Calculated properties

Formula; Space group; System; Method; Remark; Result
rhodium aluminide (RhAl); Pm-3m, no. 221; solute Cu atoms, chemical potentials bounded by the elemental phases or spontaneous vacancy formation, competing compounds not considered; RPBE on r²SCAN geometries; "the same calculation in r2SCAN missed its lab check; this route is in doubt"; "equilibrium activation energy of diffusion by Rh vacancies, from its most stable site (Rh-rich) 6.98 eV; equilibrium activation energy of diffusion by Rh vacancies, from its most stable site (Al-rich) 3.06 eV"
rhodium silicide (RhSi); Pnma, no. 62; solute Cr atoms, chemical potentials bounded by the elemental phases or spontaneous vacancy formation, competing compounds not considered; RPBE on r²SCAN geometries; "the same calculation in r2SCAN missed its lab check; this route is in doubt"; "equilibrium activation energy of diffusion by Rh vacancies, from its most stable site (Rh-rich) 5.58 eV; equilibrium activation energy of diffusion by Rh vacancies, from its most stable site (Si-rich) 3.66 eV"